Relaxed structures from a DFT study of SiHCl2 adsorbed on Si-terminated CoSi2(111) precovered with 2.7 Me-amd per nm²

They can include metastable forms and reference structures, such as a clean host or a free molecule. Learned potentials proposed many of the starting structures, and made any amorphous part.

A slab (C16Cl2Co48H37N8Si97), relaxed in rev-vdW-DF2 with the first 72 atoms held:
208
Lattice="13.1029 0 0 -6.5515 11.3475 0 0 0 27.5" pbc="T T F"
Si 4.368 0 6
Si 10.919 0 6
Si 1.092 1.891 6
Si 7.643 1.891 6
Si -2.184 3.783 6
Si 4.368 3.783 6
Si 1.092 5.674 6
Si 7.643 5.674 6
Si -2.184 7.565 6
Si 4.368 7.565 6
Si -5.46 9.456 6
Si 1.092 9.456 6
Co 2.184 0 6.772
Co 8.735 0 6.772
Co -1.092 1.891 6.772
Co 5.46 1.891 6.772
Co 2.184 3.783 6.772
Co 8.735 3.783 6.772
Co -1.092 5.674 6.772
Co 5.459 5.674 6.772
Co -4.368 7.565 6.772
Co 2.184 7.565 6.772
Co -1.092 9.456 6.772
Co 5.459 9.456 6.772
Si 0 0 7.544
Si 6.551 0 7.544
Si 3.276 1.891 7.544
Si 9.827 1.891 7.544
Si 0 3.783 7.544
Si 6.551 3.783 7.544
Si -3.276 5.674 7.544
Si 3.276 5.674 7.544
Si 0 7.565 7.544
Si 6.551 7.565 7.544
Si -3.276 9.456 7.544
Si 3.276 9.456 7.544
Si 2.184 0 9.088
Si 8.735 0 9.088
Si -1.092 1.891 9.088
Si 5.46 1.891 9.088
Si 2.184 3.783 9.088
Si 8.735 3.783 9.088
Si -1.092 5.674 9.088
Si 5.459 5.674 9.088
Si -4.368 7.565 9.088
Si 2.184 7.565 9.088
Si -1.092 9.456 9.088
Si 5.459 9.456 9.088
Co 0 0 9.861
Co 6.551 0 9.861
Co 3.276 1.891 9.861
Co 9.827 1.891 9.861
Co 0 3.783 9.861
Co 6.551 3.783 9.861
Co -3.276 5.674 9.861
Co 3.276 5.674 9.861
Co 0 7.565 9.861
Co 6.551 7.565 9.861
Co -3.276 9.456 9.861
Co 3.276 9.456 9.861
Si 4.368 0 10.633
Si 10.919 0 10.633
Si 1.092 1.891 10.633
Si 7.643 1.891 10.633
Si -2.184 3.783 10.633
Si 4.368 3.783 10.633
Si 1.092 5.674 10.633
Si 7.643 5.674 10.633
Si -2.184 7.565 10.633
Si 4.368 7.565 10.633
Si -5.46 9.456 10.633
Si 1.092 9.456 10.633
Si 6.541 0.008 12.172
Si 13.078 0.004 12.165
Si 3.293 1.917 12.172
Si 9.806 1.912 12.189
Si -0.007 3.781 12.173
Si 6.553 3.766 12.163
Si 3.273 5.661 12.18
Si 9.816 5.675 12.177
Si 0.012 7.574 12.171
Si 6.561 7.574 12.171
Si 3.281 9.434 12.174
Si -3.239 9.472 12.175
Co 10.883 0.005 12.938
Co 1.092 1.876 12.904
Co 7.612 5.656 12.941
Co -5.437 9.492 12.915
Co 1.095 9.473 12.937
Co 4.369 0.043 12.984
Co 7.618 1.881 12.984
Co -2.178 3.81 12.964
Co 4.411 3.792 13.007
Co 1.067 5.672 12.956
Co -2.161 7.549 12.962
Co 4.391 7.539 12.963
Si 2.183 3.778 13.627
Si -4.368 7.573 13.601
Si 5.468 9.463 13.634
Si 2.193 0.018 13.721
Si 12.005 1.884 13.673
Si 8.73 3.769 13.709
Si 2.188 7.567 13.651
Si -1.09 9.466 13.672
Si 5.461 1.903 13.792
Si -1.083 5.679 13.795
Si 5.462 5.681 13.796
Si 2.167 11.345 13.756
Si 1.066 1.855 15.169
Si -2.147 3.81 15.248
Si 7.616 5.647 15.217
Si -5.398 9.498 15.188
Si 1.088 9.466 15.244
Si 4.309 11.32 15.217
Si 4.357 0.027 15.281
Si 7.624 1.856 15.28
Si 4.402 3.847 15.316
Si 1.049 5.715 15.283
Si -2.116 7.518 15.289
Si 4.384 7.521 15.284
Co -4.332 7.527 15.846
Co 2.159 3.794 15.879
Co 2.198 7.579 15.915
Co 5.504 9.44 15.904
Co -1.115 9.462 15.949
Co 12.018 1.841 15.989
Co 8.76 3.732 16.033
Co 2.191 0.049 16.123
Co 2.136 11.333 16.15
Co 5.494 5.694 16.345
Co 5.452 1.933 16.387
Co -1.079 5.662 16.359
Si 3.224 1.986 16.51
Si 0.047 3.679 16.544
Si 6.655 7.665 16.502
Si 9.733 5.668 16.57
Si -3.3 9.433 16.621
Si 3.298 9.427 16.626
Si 6.495 11.294 16.638
Si 9.914 1.884 16.655
Si 6.656 3.777 16.662
Si 3.213 5.664 16.703
Si 0.051 7.635 16.738
Si -0.079 11.271 16.66
N 9.259 0.663 18.026
N 1.381 0.003 18.091
H 1.119 2.09 18.239
H 7.728 2.055 18.277
H -2.151 3.745 18.368
N -1.183 5.608 18.392
N 5.585 5.764 18.381
H 7.679 5.94 18.361
N -3.925 9.386 18.382
N 3.709 9.935 18.39
N 3.307 5.499 18.519
Si 4.972 2.056 18.594
H 1.282 5.053 18.617
N -0.05 7.603 18.565
H -2.781 7.675 18.625
H 1.019 9.382 18.609
H 4.33 7.996 18.757
C 3.503 11.165 18.796
C 1.155 1.223 18.91
C 8.315 1.381 18.905
C -4.748 10.29 18.869
H 3.731 2.775 19.046
C -1.817 4.494 19.096
C 4.498 5.655 19.131
C 6.846 6.04 19.069
C -0.685 6.576 19.156
C -3.385 8.344 19.247
C 4.418 8.978 19.235
C 2.123 5.202 19.305
C 0.571 8.678 19.325
H 5.488 9.221 19.31
H 7.651 0.668 19.419
H 0.196 1.191 19.45
H 6.861 7.076 19.459
H 1.986 1.365 19.618
H 8.828 2.008 19.649
Cl 4.649 0.192 19.653
H -2.707 4.815 19.671
H -4.174 7.741 19.72
H -1.112 3.998 19.792
H 2.254 4.271 19.885
H 7.029 5.336 19.894
H -0.161 9.246 19.924
H 10.848 1.388 20.018
H 1.875 6.021 20
H 1.376 8.303 19.983
H -2.751 8.796 20.029
C 10.617 0.316 20.096
Cl 6.169 2.939 20.209
H 3.969 8.942 20.241
C -5.164 10.186 20.311
H 4.981 11.121 20.355
H -6.009 10.839 20.544
C 4.495 5.761 20.634
H 7.665 9.15 20.56
C -0.826 6.526 20.655
H 9.904 0.185 20.927
H -1.883 6.418 20.941
H 5.477 6.006 21.043
H 3.779 6.535 20.951
H -4.324 10.471 20.966
H 4.173 4.808 21.079
H -0.298 5.653 21.069
H -0.43 7.426 21.135

A slab (C16Cl2Co48H37N8Si97), relaxed in rev-vdW-DF2 with the first 72 atoms held:
208
Lattice="13.1029 0 0 -6.5515 11.3475 0 0 0 27.5" pbc="T T F"
Si 4.368 0 6
Si 10.919 0 6
Si 1.092 1.891 6
Si 7.643 1.891 6
Si -2.184 3.783 6
Si 4.368 3.783 6
Si 1.092 5.674 6
Si 7.643 5.674 6
Si -2.184 7.565 6
Si 4.368 7.565 6
Si -5.46 9.456 6
Si 1.092 9.456 6
Co 2.184 0 6.772
Co 8.735 0 6.772
Co -1.092 1.891 6.772
Co 5.46 1.891 6.772
Co 2.184 3.783 6.772
Co 8.735 3.783 6.772
Co -1.092 5.674 6.772
Co 5.459 5.674 6.772
Co -4.368 7.565 6.772
Co 2.184 7.565 6.772
Co -1.092 9.456 6.772
Co 5.459 9.456 6.772
Si 0 0 7.544
Si 6.551 0 7.544
Si 3.276 1.891 7.544
Si 9.827 1.891 7.544
Si 0 3.783 7.544
Si 6.551 3.783 7.544
Si -3.276 5.674 7.544
Si 3.276 5.674 7.544
Si 0 7.565 7.544
Si 6.551 7.565 7.544
Si -3.276 9.456 7.544
Si 3.276 9.456 7.544
Si 2.184 0 9.088
Si 8.735 0 9.088
Si -1.092 1.891 9.088
Si 5.46 1.891 9.088
Si 2.184 3.783 9.088
Si 8.735 3.783 9.088
Si -1.092 5.674 9.088
Si 5.459 5.674 9.088
Si -4.368 7.565 9.088
Si 2.184 7.565 9.088
Si -1.092 9.456 9.088
Si 5.459 9.456 9.088
Co 0 0 9.861
Co 6.551 0 9.861
Co 3.276 1.891 9.861
Co 9.827 1.891 9.861
Co 0 3.783 9.861
Co 6.551 3.783 9.861
Co -3.276 5.674 9.861
Co 3.276 5.674 9.861
Co 0 7.565 9.861
Co 6.551 7.565 9.861
Co -3.276 9.456 9.861
Co 3.276 9.456 9.861
Si 4.368 0 10.633
Si 10.919 0 10.633
Si 1.092 1.891 10.633
Si 7.643 1.891 10.633
Si -2.184 3.783 10.633
Si 4.368 3.783 10.633
Si 1.092 5.674 10.633
Si 7.643 5.674 10.633
Si -2.184 7.565 10.633
Si 4.368 7.565 10.633
Si -5.46 9.456 10.633
Si 1.092 9.456 10.633
Si 3.244 1.895 12.159
Si 9.854 1.896 12.17
Si 0.014 3.801 12.181
Si 6.567 3.812 12.163
Si -3.263 5.668 12.181
Si 3.261 5.682 12.171
Si 6.526 7.546 12.185
Si -0.025 7.571 12.181
Si -3.282 9.44 12.174
Si 3.286 9.468 12.185
Si -6.524 11.333 12.182
Si 0.008 11.31 12.165
Co 10.959 0.03 12.947
Co 7.658 1.885 12.883
Co 4.366 3.798 12.905
Co 7.651 9.406 12.94
Co -2.196 11.337 12.903
Co 1.064 1.895 12.991
Co -2.162 3.763 12.981
Co 1.099 5.709 12.974
Co 7.661 5.7 12.995
Co -2.207 7.579 12.997
Co 4.327 7.554 12.965
Co 1.11 9.426 12.991
Si 5.47 1.893 13.527
Si 8.747 0.007 13.635
Si 8.737 3.773 13.641
Si 2.182 3.795 13.662
Si -1.092 5.68 13.661
Si 5.464 5.667 13.706
Si 5.46 9.446 13.674
Si -1.088 9.471 13.705
Si -4.376 11.333 13.666
Si -1.083 1.903 13.822
Si -4.356 7.557 13.827
Si 2.173 7.561 13.831
Si 4.324 0.023 15.196
Si 10.95 0.033 15.23
Si 7.599 1.875 15.169
Si 4.362 3.796 15.197
Si 7.662 9.405 15.229
Si 1.055 1.913 15.331
Si -2.144 3.761 15.316
Si 1.101 5.723 15.313
Si 7.692 5.693 15.325
Si 4.315 7.518 15.259
Si -2.207 7.618 15.331
Si 1.098 9.404 15.322
Co 5.396 1.896 15.751
Co 2.174 3.808 15.928
Co 8.733 3.755 15.901
Co -1.102 5.711 15.918
Co -4.413 11.333 15.949
Co 2.182 11.324 15.903
Co 5.507 5.626 16.021
Co 5.449 9.426 15.965
Co -1.066 9.558 16.003
Co 11.984 1.869 16.346
Co -4.358 7.611 16.344
Co 2.206 7.537 16.373
Si 3.294 1.904 16.647
Si 9.689 1.873 16.562
Si 6.454 7.543 16.587
Si 3.319 9.544 16.572
Si -3.208 9.595 16.631
Si 6.581 11.242 16.583
Si 6.552 0.227 16.741
Si 6.54 3.624 16.686
Si 0.01 3.836 16.712
Si 3.358 5.538 16.657
Si 9.839 5.628 16.702
Si -0.059 7.599 16.731
N 11.994 1.731 18.372
H 4.408 7.598 18.381
N 8.513 7.62 18.364
N 2.306 7.684 18.39
H -5.474 9.529 18.373
H 4.33 11.292 18.363
N 6.924 0.832 18.504
N 6.554 3.199 18.514
N 0.076 3.693 18.529
N 9.572 5.58 18.515
N 0.013 7.787 18.548
H 10.451 3.707 18.577
H 1.224 5.41 18.585
H -2.051 7.979 18.605
H 1.237 10.292 18.628
H 6.449 5.277 18.692
Si 2.882 1.355 18.881
C 11.339 0.634 19.083
C 6.727 2.011 19.131
C -0.511 2.641 19.13
C 8.945 6.615 19.112
C 3.583 7.62 19.103
C 1.22 7.795 19.146
C 7.871 8.726 19.08
H 1.471 1.01 19.222
C 10.047 4.442 19.281
C 0.681 4.771 19.291
C -1.218 7.881 19.313
C 0.88 11.068 19.318
C 6.386 4.399 19.351
H 6.925 8.408 19.557
H 12.053 0.055 19.697
H 10.534 1.006 19.745
H 3.652 6.704 19.721
Cl -2.601 11.081 19.747
H 9.233 3.944 19.835
H 5.396 4.415 19.832
H -0.082 5.378 19.807
H 3.738 8.498 19.757
H 8.288 0.03 19.939
H -1.387 6.983 19.934
H -4.571 9.153 19.851
H 1.413 4.398 20.019
H -2.262 4.726 19.994
H -1.237 8.773 19.957
H 0.097 10.635 19.961
H 7.168 4.471 20.12
Cl 3.328 2.844 20.386
C 6.774 2.009 20.642
C -0.511 2.521 20.63
C 8.785 6.652 20.611
C 1.33 7.888 20.645
H 0.019 1.606 20.938
H 7.732 6.808 20.887
H 1.922 8.769 20.939
H 6.444 1.047 21.044
H 7.803 2.197 21
H 11.562 2.443 21.013
H 1.854 7.006 21.045
H -3.754 7.501 21.03
H 6.12 2.778 21.06
H -0.023 3.371 21.113
H 9.139 5.736 21.092
H 0.352 7.956 21.13

A slab (C16Cl2Co48H37N8Si97), relaxed in rev-vdW-DF2 with the first 72 atoms held:
208
Lattice="13.1029 0 0 -6.5515 11.3475 0 0 0 27.5" pbc="T T F"
Si 4.368 0 6
Si 10.919 0 6
Si 1.092 1.891 6
Si 7.643 1.891 6
Si -2.184 3.783 6
Si 4.368 3.783 6
Si 1.092 5.674 6
Si 7.643 5.674 6
Si -2.184 7.565 6
Si 4.368 7.565 6
Si -5.46 9.456 6
Si 1.092 9.456 6
Co 2.184 0 6.772
Co 8.735 0 6.772
Co -1.092 1.891 6.772
Co 5.46 1.891 6.772
Co 2.184 3.783 6.772
Co 8.735 3.783 6.772
Co -1.092 5.674 6.772
Co 5.459 5.674 6.772
Co -4.368 7.565 6.772
Co 2.184 7.565 6.772
Co -1.092 9.456 6.772
Co 5.459 9.456 6.772
Si 0 0 7.544
Si 6.551 0 7.544
Si 3.276 1.891 7.544
Si 9.827 1.891 7.544
Si 0 3.783 7.544
Si 6.551 3.783 7.544
Si -3.276 5.674 7.544
Si 3.276 5.674 7.544
Si 0 7.565 7.544
Si 6.551 7.565 7.544
Si -3.276 9.456 7.544
Si 3.276 9.456 7.544
Si 2.184 0 9.088
Si 8.735 0 9.088
Si -1.092 1.891 9.088
Si 5.46 1.891 9.088
Si 2.184 3.783 9.088
Si 8.735 3.783 9.088
Si -1.092 5.674 9.088
Si 5.459 5.674 9.088
Si -4.368 7.565 9.088
Si 2.184 7.565 9.088
Si -1.092 9.456 9.088
Si 5.459 9.456 9.088
Co 0 0 9.861
Co 6.551 0 9.861
Co 3.276 1.891 9.861
Co 9.827 1.891 9.861
Co 0 3.783 9.861
Co 6.551 3.783 9.861
Co -3.276 5.674 9.861
Co 3.276 5.674 9.861
Co 0 7.565 9.861
Co 6.551 7.565 9.861
Co -3.276 9.456 9.861
Co 3.276 9.456 9.861
Si 4.368 0 10.633
Si 10.919 0 10.633
Si 1.092 1.891 10.633
Si 7.643 1.891 10.633
Si -2.184 3.783 10.633
Si 4.368 3.783 10.633
Si 1.092 5.674 10.633
Si 7.643 5.674 10.633
Si -2.184 7.565 10.633
Si 4.368 7.565 10.633
Si -5.46 9.456 10.633
Si 1.092 9.456 10.633
Si 3.284 1.929 12.178
Si 9.812 1.877 12.175
Si 0.021 3.806 12.174
Si 6.544 3.817 12.173
Si 3.296 5.683 12.173
Si 9.797 5.673 12.17
Si -0.017 7.567 12.175
Si 6.516 7.565 12.175
Si 3.293 9.434 12.187
Si -3.27 9.477 12.166
Si 0.013 11.329 12.169
Si 6.557 11.333 12.178
Co 4.384 0.035 12.931
Co 1.08 1.903 12.941
Co 7.605 1.896 12.927
Co -2.174 3.773 12.897
Co 1.121 5.707 12.946
Co -2.225 7.562 12.932
Co 7.655 9.434 12.943
Co 4.369 11.343 12.946
Co 4.388 3.82 12.984
Co 7.614 5.713 13.011
Co 4.358 7.54 13.033
Co 1.107 9.427 12.964
Si 2.19 0.007 13.642
Si 8.73 3.78 13.602
Si -1.093 5.674 13.643
Si -1.1 9.459 13.636
Si 5.452 1.915 13.742
Si 12.002 1.884 13.717
Si 2.193 3.787 13.692
Si 5.47 9.464 13.704
Si 2.171 11.346 13.657
Si 5.461 5.685 13.848
Si 2.196 7.572 13.815
Si 8.729 7.572 13.758
Si 4.399 0.018 15.214
Si 1.029 1.873 15.225
Si 7.592 1.892 15.222
Si -2.147 3.757 15.161
Si 1.121 5.71 15.226
Si -2.232 7.554 15.21
Si -5.41 9.431 15.244
Si 10.912 0.017 15.26
Si 4.404 3.797 15.279
Si 7.632 5.717 15.323
Si 1.123 9.406 15.292
Si 4.351 7.578 15.353
Co 8.767 3.791 15.843
Co -1.06 5.638 15.936
Co -1.095 9.423 15.898
Co -4.348 11.32 15.916
Co 2.138 11.338 15.933
Co 2.195 3.744 16.002
Co 5.483 9.482 15.996
Co 5.454 1.947 16.122
Co 11.956 1.916 16.099
Co 5.484 5.687 16.373
Co -4.324 7.558 16.365
Co 2.181 7.555 16.376
Si 9.719 1.872 16.521
Si -3.21 5.588 16.518
Si 0.021 0.026 16.643
Si 3.214 1.813 16.587
Si 0.057 3.809 16.642
Si 3.239 5.584 16.589
Si -0.124 7.555 16.565
Si -0.035 11.339 16.633
Si 6.686 3.773 16.694
Si 6.587 7.705 16.679
Si -3.22 9.525 16.66
Si 3.3 9.535 16.742
N -0.748 2.669 18.028
N 4.519 1.865 18.099
H 10.682 3.946 18.193
N 0.269 0.605 18.415
H 4.136 3.919 18.36
H 0.946 5.726 18.39
N 5.709 5.83 18.395
N 1.997 7.545 18.408
H 4.591 7.587 18.449
N -0.662 11.334 18.404
H 7.916 2.049 18.532
N 6.877 3.856 18.505
Si -4.009 7.113 18.56
N 3.146 9.532 18.568
H 4.207 11.315 18.61
H 0.555 9.685 18.675
C -0.002 1.817 18.833
H 7.31 9.992 18.822
C 4.956 0.797 18.858
C -1.727 3.417 18.857
C 4.077 3.001 18.952
C 6.362 4.932 19.125
H 8.742 5.747 19.081
C 1.391 6.418 19.116
C 7.605 2.834 19.237
C 4.997 6.857 19.151
C 2.488 8.519 19.165
H 3.027 2.892 19.268
C -0.162 10.265 19.262
C 3.728 10.631 19.324
C -5.646 10.974 19.285
H -4.565 11.14 19.37
H 10.795 2.708 19.472
H -1.25 4.17 19.501
Cl -2.031 7.207 19.451
H -0.958 9.578 19.584
H 8.513 3.244 19.709
H 2.146 5.854 19.7
H 4.165 6.404 19.721
H 4.717 3.094 19.84
H 0.587 6.736 19.8
H 5.654 7.397 19.851
H 2.962 11.211 19.872
H 6.98 2.363 20.017
H 4.497 10.278 20.033
H 0.345 10.691 20.146
C 4.403 0.544 20.235
C 0.438 2.284 20.193
H 0.653 3.361 20.171
Cl 8.177 8.162 20.259
H -2.461 10.838 20.32
H -6.108 10.96 20.283
H 3.546 1.183 20.459
H 1.334 1.746 20.522
C 6.445 5.063 20.622
C 2.334 8.49 20.664
H 6.883 6.032 20.899
H 1.278 8.366 20.944
H 5.168 0.713 21.012
H -0.345 2.118 20.952
H 7.054 4.273 21.07
H 5.436 5.018 21.065
H 2.878 7.634 21.093
H 2.712 9.402 21.134

A slab (C16Cl2Co48H37N8Si97), relaxed in rev-vdW-DF2 with the first 72 atoms held:
208
Lattice="13.1029 0 0 -6.5515 11.3475 0 0 0 27.5" pbc="T T F"
Si 4.368 0 6
Si 10.919 0 6
Si 1.092 1.891 6
Si 7.643 1.891 6
Si -2.184 3.783 6
Si 4.368 3.783 6
Si 1.092 5.674 6
Si 7.643 5.674 6
Si -2.184 7.565 6
Si 4.368 7.565 6
Si -5.46 9.456 6
Si 1.092 9.456 6
Co 2.184 0 6.772
Co 8.735 0 6.772
Co -1.092 1.891 6.772
Co 5.46 1.891 6.772
Co 2.184 3.783 6.772
Co 8.735 3.783 6.772
Co -1.092 5.674 6.772
Co 5.459 5.674 6.772
Co -4.368 7.565 6.772
Co 2.184 7.565 6.772
Co -1.092 9.456 6.772
Co 5.459 9.456 6.772
Si 0 0 7.544
Si 6.551 0 7.544
Si 3.276 1.891 7.544
Si 9.827 1.891 7.544
Si 0 3.783 7.544
Si 6.551 3.783 7.544
Si -3.276 5.674 7.544
Si 3.276 5.674 7.544
Si 0 7.565 7.544
Si 6.551 7.565 7.544
Si -3.276 9.456 7.544
Si 3.276 9.456 7.544
Si 2.184 0 9.088
Si 8.735 0 9.088
Si -1.092 1.891 9.088
Si 5.46 1.891 9.088
Si 2.184 3.783 9.088
Si 8.735 3.783 9.088
Si -1.092 5.674 9.088
Si 5.459 5.674 9.088
Si -4.368 7.565 9.088
Si 2.184 7.565 9.088
Si -1.092 9.456 9.088
Si 5.459 9.456 9.088
Co 0 0 9.861
Co 6.551 0 9.861
Co 3.276 1.891 9.861
Co 9.827 1.891 9.861
Co 0 3.783 9.861
Co 6.551 3.783 9.861
Co -3.276 5.674 9.861
Co 3.276 5.674 9.861
Co 0 7.565 9.861
Co 6.551 7.565 9.861
Co -3.276 9.456 9.861
Co 3.276 9.456 9.861
Si 4.368 0 10.633
Si 10.919 0 10.633
Si 1.092 1.891 10.633
Si 7.643 1.891 10.633
Si -2.184 3.783 10.633
Si 4.368 3.783 10.633
Si 1.092 5.674 10.633
Si 7.643 5.674 10.633
Si -2.184 7.565 10.633
Si 4.368 7.565 10.633
Si -5.46 9.456 10.633
Si 1.092 9.456 10.633
Si 0.001 0.001 12.164
Si 6.516 0.003 12.176
Si 3.295 1.91 12.179
Si 9.811 1.924 12.174
Si 0.004 3.773 12.184
Si 6.541 3.793 12.163
Si 3.271 5.663 12.186
Si 9.811 5.674 12.18
Si -0.003 7.537 12.166
Si 6.571 7.582 12.181
Si 3.285 9.419 12.166
Si -3.242 9.465 12.176
Co 10.907 0.003 12.894
Co 1.105 1.863 12.933
Co 7.603 1.907 12.94
Co 7.617 5.665 12.949
Co 1.08 9.43 12.894
Co -5.423 9.498 12.946
Co 4.349 0.031 13.03
Co -2.175 3.816 12.96
Co 4.402 3.793 13.001
Co 1.076 5.662 12.974
Co -2.172 7.538 12.957
Co 4.396 7.536 12.978
Si -4.363 7.573 13.643
Si 5.47 9.468 13.631
Si 2.17 11.34 13.563
Si 11.998 1.888 13.662
Si 2.191 3.773 13.659
Si 8.732 3.771 13.713
Si 2.192 7.558 13.672
Si -1.093 9.443 13.654
Si 2.19 0.016 13.797
Si 5.45 1.901 13.792
Si -1.08 5.678 13.812
Si 5.467 5.678 13.811
Si 1.066 1.872 15.209
Si 7.61 1.864 15.234
Si 7.639 5.655 15.227
Si 1.065 9.415 15.19
Si -5.387 9.498 15.24
Si 4.289 11.332 15.179
Si -2.171 3.815 15.256
Si 4.387 3.839 15.313
Si 1.075 5.749 15.306
Si -2.13 7.53 15.283
Si 4.405 7.527 15.311
Si 4.311 0.024 15.354
Co 2.094 11.316 15.805
Co 2.153 3.812 15.927
Co -4.329 7.539 15.908
Co -1.122 9.46 15.922
Co 5.489 9.454 15.894
Co 11.946 1.885 15.962
Co 8.772 3.695 16.046
Co 2.241 7.627 15.955
Co 2.129 0.065 16.333
Co 5.421 1.913 16.328
Co -1.066 5.693 16.333
Co 5.53 5.67 16.326
Si 12.95 0 16.511
Si 3.215 2.021 16.624
Si 0.028 3.685 16.553
Si 6.665 3.739 16.61
Si 9.739 5.648 16.583
Si 6.646 7.684 16.557
Si 0.01 11.28 16.596
Si 3.253 5.678 16.721
Si 0.065 7.659 16.735
Si -3.287 9.436 16.714
Si 3.295 9.615 16.717
Si 9.793 1.682 16.792
N 1.829 0.068 18.346
H -2.116 3.758 18.296
H 0.954 1.98 18.409
N -1.106 5.587 18.353
N 5.671 5.695 18.361
H 7.772 5.755 18.357
N 3.381 5.561 18.537
H 4.585 8.259 18.51
N -3.545 9.443 18.519
N 3.659 10.127 18.504
N 9.662 1.106 18.612
Si 5.55 1.984 18.55
H 1.359 5.134 18.634
H -2.623 7.597 18.601
N 0.026 7.572 18.558
H 1.027 9.389 18.662
H 8.934 3.041 18.894
C 1.023 1.08 19.033
C -1.75 4.473 19.039
C 4.587 5.642 19.125
C 6.942 5.846 19.068
C -0.575 6.519 19.134
C -4.255 10.429 19.097
H -0.012 0.718 19.201
H 6.484 2.94 19.241
C 4.268 9.012 19.244
C 3.372 11.26 19.18
C 2.184 5.342 19.327
C -3.059 8.319 19.298
C 0.673 8.606 19.344
C 9.209 2.177 19.513
H 7.023 6.841 19.547
H -2.613 4.809 19.644
Cl 6.101 0.253 19.742
H -1.047 3.933 19.703
Cl 3.83 2.466 19.774
H 7.072 5.069 19.841
H -3.876 7.8 19.829
H 5.17 9.336 19.789
H 1.933 6.225 19.933
H 1.541 8.213 19.901
H 3.569 8.529 19.946
H 1.458 1.373 19.997
H 2.292 4.467 19.985
H -2.292 8.633 20.025
H 8.32 1.876 20.084
H -0.022 9.077 20.054
H 10.002 2.477 20.218
C 4.7 5.709 20.625
C -0.652 6.399 20.635
C -4.502 10.409 20.584
C 3.336 11.21 20.691
H -5.57 10.555 20.803
H 5.301 6.58 20.926
H 8.884 0.149 21.043
H 5.203 4.809 21.01
H -0.171 5.47 20.976
H -1.702 6.347 20.963
H -4.179 9.472 21.045
H 10.601 0.579 21.128
H 3.721 5.78 21.108
H -0.175 7.241 21.143
H 3.56 10.219 21.087
H -3.947 11.232 21.062
